Computed values

DFT-r2SCAN predicts that spinel MgGa2O4 has a ΔEf of -2.41 eV atom⁻¹.
MACE-MPA-0 (machine-learned potential) predicts that MoIr3Al2 (space group P4/mmm, no. 123) has a ΔEf of -0.71 eV atom⁻¹.